Computed values

K2NiAs2 [#63] by DFT-PBE => theoretical bandgap 0.00 eV
Co3MnO6 [#146] by r2SCAN+U => max. atomic moment 2.66 Bohr magnetons, saturation magnetization 0.00 T, FM stabilisation energy against the most favourable competing order -17 meV per magnetic atom
AgIrP2Se6 [#163] by r2SCAN+rVV10 => mass density 6.00 g cm⁻³, cohesion energy 3.61 eV per atom
SrAlSbTe4 [#13] by DFT-r2SCAN => magnetic moment per atom 0.00 μB per atom
Mo2SiSe6 [#3] by r2SCAN+D4 => magnetic moment per atom 0.00 μB per atom
NiO [P63/mmc] by r2SCAN+U => maximal altermagnetic spin-splitting energy 0.52 eV, mean altermagnetic band splitting 0.111 eV, altermagnetic (AM) stabilisation energy ΔE = min(E_non-AM) − min(EAM) 36.0 meV per magnetic atom
TaFeP [P-62m] by DFT-r2SCAN => mass density 11.57 g cm⁻³, energy above the convex hull of competing phases 83 meV/atom, cohesion energy 5.98 eV per atom, density of states at the Fermi level 0.51 per eV per atom
KCrSe2 [#166] by DFT-r2SCAN => mass density 4.40 g cm⁻³, energy above the convex hull of competing phases -57 meV/atom, cohesion energy 3.48 eV per atom